Simulation summary

r2SCAN+rVV10 run on CaSb3O6 (R-3) finished: calculated band gap E_g = 0.0 eV